DFT results

We ran DFT-PBEsol on ordered Cd0.8Hg0.2Te [Imm2, No. 44] ([100] axis strained uniaxially by +1%) (remark: doubtful: the gap is so narrow that the bands may be inverted) and found that its electron band mass is 0.03 m_e.